α-cristobalite SiO2(101) with 4.9 single silanols per nm², band of the O-H stretch of OH bonded to Si (one mode per cell) at the reacting site before the step B-O-H* + Hf(NMe2)4 → B-O-Hf(NMe2)3* + HNMe2 (earlier: BCl3 binds at O-H and loses Cl as HCl, then H2O replaces the grafted group's Cl with OH, releasing HCl (twice)), 1.6 nm² cell; r2SCAN+rVV10; bond length averaged over the stretching bonds 0.965 Å; Cartesian force constant of the bonded pair projected onto the bond axis 48.8 eV/Å²
β-Si3N4(0001) with 6.0 NH2/nm² and 6.0 NH/nm², band of the Si-N stretch of NH2 bonded to Si (2 modes per cell) at the reacting site before the step N-HfCl(NH2)2* + NH3 → N-Hf(NH2)3* + HCl (earlier: HfCl4 binds at N-H and loses Cl as HCl, then NH3 replaces the grafted group's Cl with NH2, releasing HCl (twice)), supercell cross-section 1.5 nm²; rev-vdW-DF2; bond length averaged over the stretching bonds 1.744 Å
2×1-reconstructed (100) face of silicon with each row consisting of identically oriented OH–Si–Si–H dimers, band of the Si-O stretch of O bonded to Hf and Si (mixed with the Hf-O stretch of O bonded to Hf and Si; one mode per cell) at the reacting site before the step O-H* + O-HfCl3* → (O)2HfCl2* + HCl (earlier: HfCl4 binds at O-H and loses Cl as HCl), supercell cross-section 1.2 nm²; DFT-PBEsol; bond length averaged over the stretching bonds 1.664 Å